At the r2SCAN level, the MgNi(110) surface (space group Pm-3m) shows a vacuum work function of 4.04 eV.
At the r2SCAN level, the InHfTaO<sub>6</sub>(110) surface (space group P4<sub>2</sub>nm) shows an IP of 7.17 eV.